DFT results

Formula	Symmetry	Case	Theory	Remark	Result
Sr2ZnBi2	#72	uniaxial [001] strain of +1.2%	PBE+D3	-	E_strain 0.786 meV per atom; uniaxial stress σ (positive in tension) 0.589 GPa
InGa2AlSb4	R3m	-3% uniaxial strain along [11-20]	GGA-PBEsol	-	E_strain 6.408 meV per atom; uniaxial stress σ (positive in tension) -2.291 GPa
ordered SnZr0.5Ti0.5O3	#25	uniaxial [010] strain of -1.5%	GGA-PBEsol	-	E_strain 1.347 meV per atom; uniaxial stress σ (positive in tension) -1.973 GPa
Cd2Zn3S3Se2	R3m	+3% uniaxial strain along [0001]	MACE-MPA-0+D3(BJ) (machine-learned potential)	-	E_strain 5.994 meV per atom; uniaxial stress σ (positive in tension) 2.829 GPa
Ti4VCN4	R3m	-1% uniaxial strain along [0001]	GFN1-xTB (tight binding)	-	E_strain 0.601 meV per atom; uniaxial stress σ (positive in tension) -2.863 GPa
GeTi3O8	#149	uniaxial [0001] strain of -4.5%	rigid-ion Morse (force field)	doubtful	E_strain 15.83 meV per atom; uniaxial stress σ (positive in tension) -4.842 GPa
RuAgO3	#227	+1.5% axial strain along [111] at fixed cross-section	PET-OMAD-S (machine-learned potential)	-	E_strain 2.028 meV per atom; uniaxial stress σ (positive in tension) 3.423 GPa
antifluorite rubidium selenide	#225	under biaxial strain of +0.8% in the (110) plane	r²SCAN+D3(BJ)-ATM	-	E_strain 0.432 meV per atom; avg. in-plane stress (+ = tension) 0.201 GPa